Simulation summary

compound; system; theory; remark; stable charge state in the p-type limit (EF at the top of the 4H-SiC valence band) [e]; lowest-formation-energy charge state at the 4H-SiC conduction band minimum [e]
interstitial C near the interface of SiO2 on the polar faces of 4H-SiC; 4.5 Å deep in a-SiO2 on C-face 4H-SiC (000-1), interface 2, bonded to 1 O and 1 Si in charge state +2, to 1 O and 2 Si in charge state -2; TASK; "one site in one model; shallow levels aren't counted; includes a wider rearrangement of the stack"; 1; -1